{"compound": "BiAlS", "space_group": "Cmc21, no. 36", "method": "HSE06", "theoretical bandgap energy [eV]": 0.00}
{"compound": "Sn4Ge4SeSTe6", "space_group": "Pm, no. 6", "system": "(001) biaxial strain, ε = +2%", "method": "optPBE-vdW", "theoretical E_g^dir [eV]": 0.379}
{"compound": "Pt3Ta2", "space_group": "Cmcm, no. 63", "method": "PET-MAD-S 1.6 (machine-learned potential)", "average volume per atom [Å³/atom]": 16.3}
{"compound": "CsRbF4", "space_group": "Cmmm", "method": "MS-B86bl", "theoretical bandgap energy [eV]": 0.00}
{"compound": "CrAgCuO4", "space_group": "I-4, no. 82", "method": "HSE06", "theoretical E_g^dir [eV]": 1.576}
{"compound": "BiCu3", "space_group": "I4/mmm, no. 139", "system": "in the Ni3Bi lattice", "method": "GGA-PBEsol", "bulk modulus B_0 [GPa]": 206}
{"compound": "Cd3MgSTe3", "space_group": "R3m, no. 160", "method": "GGA-PBEsol", "average electron effective mass [mₑ]": 0.09}
{"compound": "BaZn2Si", "space_group": "Cmcm", "method": "HSEsol", "N(E) within ~0.2 eV of E_F [states/eV per atom]": 0.193, "total energy with respect to the R3m structure [meV atom⁻¹]": -50.65}